r2SCAN run on CuHf5Sn3 (P63/mcm, #193) finished: reflectance (450 nm) = 45 %, reflectance (550 nm) = 47 %, reflectance (633 nm) = 44 %, reflectance (650 nm) = 44 %
r2SCAN run on Pt4RhW (Pmmm, #47) finished: reflectance (450 nm) = 68 %, reflectance (550 nm) = 69 %, reflectance (633 nm) = 69 %, reflectance (650 nm) = 69 %
r2SCAN run on CaYRh2As2 (P-3m1) finished: resistivity times mean free path along worst axis = 30.4 ×10⁻¹⁶ Ω m²
r2SCAN run on InRhTiZn (F-43m, #216) finished: colour CIELAB (L*) = 75, colour CIELAB (a*) = 5, colour CIELAB (b*) = 3, colour CIELAB (C*) = 6
r2SCAN shifted to the HSE06 gap run on BaN2Sn (I-42d, #122) finished: refractive index at 589 nm (across c) = 2.63, refractive index at 589 nm (along c) = 2.50
r2SCAN run on Bi2Pd8Sb (C2/m, #12) finished: plasma frequency = 4.31 eV, rms Fermi velocity = 5.46 ×10⁵ m/s, resistivity times mean free path = 15.6 ×10⁻¹⁶ Ω m², lowest plasma frequency = 3.53 eV, highest plasma frequency = 5.04 eV, resistivity times mean free path along best axis = 12.3 ×10⁻¹⁶ Ω m²
r2SCAN+rVV10 shifted to the HSE06 gap run on C12H10CuIN4 (P-1) finished: refractive index at long wavelengths = 1.85, electronic permittivity = 3.44, refractive index at 589 nm = 1.91, birefringence at long wavelengths = 0.380, birefringence at 589 nm = 0.422, Abbe number = 19
r2SCAN run on La2NiO6Sn (P21/c, #14), 119Sn Mössbauer spectroscopy finished: isomer shift against CaSnO3 or SnO2 (Sn) = 0.19 mm/s, quadrupole splitting (Sn) = 0.12 mm/s
r2SCAN run on CaF7Sr2 (C2/m, #12) finished: mean field temperature = 52 K, Curie Weiss temperature = 52 K, magnon bandwidth = 52 meV
r2SCAN + spin-orbit coupling run on BiMn3O8 (P4332, #212) finished: spin magnetisation = 0.61 T
r2SCAN+rVV10 run on SbSe3Si (R-3, #148), 121Sb Mössbauer spectroscopy finished: isomer shift against InSb (Sb) = -8.29 mm/s, quadrupole coupling (Sb) = -1.65 mm/s, field gradient Vzz (Sb) = 3.77 ×10²¹ V/m², field gradient's asymmetry (Sb) = 0.00
HSE06 run on CaNpS4Tl2 (P2/m, #10) finished: calculated least direct gap = 2.04 eV